Simulation summary

| crystal | system | method | remark | energy of the +1/0 transition level relative to the valence-band edge of Si0.75Ge0.25 [eV] |
|---|---|---|---|---|
| vacant Ge site near the interface between a SiO2 layer and the underlying Si0.75Ge0.25(110) held at the in-plane lattice constant of Si | 6.8 angstroms inside the Si0.75Ge0.25 from interface 1, at a site with 1 Ge and 3 Si bonds | r2SCAN meta-GGA | one site in one model; one charge is only metastable; a nearby site is lower; a lower state of another sort isn't counted; not converged with the cell's size; the same calculation in HSE06 missed its lab check | -0.36 |